Compound & Space group & Case & Theory & Result \\
\hline
half-Heusler TiNiSi & - & temperature: 300 & Boltzmann equation in r2SCAN & average lattice thermal conductivity at 300 K (r2SCAN) 38.1 W/(m·K) \\
nickel indium antimonide Ni$_3$In$_2$Sb & P-6m2 & - & r2SCAN & density ρ 8.56 g/cm3; cohesive energy per atom 3.79 eV atom⁻¹; density of states at the Fermi level 0.36 per eV per atom \\
CaTaN2 & R-3m & - & r2SCAN & Allen-Dynes logarithmic average frequency ω$_{ln}$ calculated with the r2SCAN functional 17.8 meV; clean-limit London penetration depth (r2SCAN) 55 nm; r2SCAN superconducting coherence length in the clean limit 22 nm; superconducting gap variation over the Fermi surface (r2SCAN) 25 %; λ⟨ω²⟩ (r2SCAN) 1308 meV² \\
uranium boride UB$_6$ & Pm-3m & compare: mixture & PBE against the same mixture & energy above the competing phase assemblage with the Perdew-Burke-Ernzerhof functional 112 meV atom⁻¹ \\